Computed values

compound & symmetry & method & electronic DOS in a window of about ±0.2 eV centered on the Fermi energy [states/eV per atom] & spin polarization near the Fermi level [%] & largest single-site spin moment (m$_{max}$) [Bohr magnetons] \\
\hline
WReS$_{4}$ & P$\bar{6}$m2, No. 187 & r²SCAN & 0.382 & 69.52 & 0.780 \\